Calculated properties

H2O on Rh(211) was studied in rev-vdW-DF2, where its shortest O–Rh bond length between adsorbate and surface equals 2.26 Å and its length of the O–H bond in the adsorbed state equals 0.98 Å.